Simulation summary

bare Ir(111), surface Ir atom (bonded to 9 Ir, and to N of the adsorbate; 0.2 Å above the adsorbate-free surface's top heavy atom) beside reacted N2O (split into N2 (on Ir) and O (on Ir)), coverage 0.98 per nm²
functional: RPBE ΔSCF on r²SCAN+rVV10 geometries
remark: other products may be lower
core-level Ir 4f7/2 binding energy (from the Fermi level, calibrated to one measured line): 60.88 eV
core-level Ir 4f7/2 binding-energy shift (relative to the substrate's own line): 0.07 eV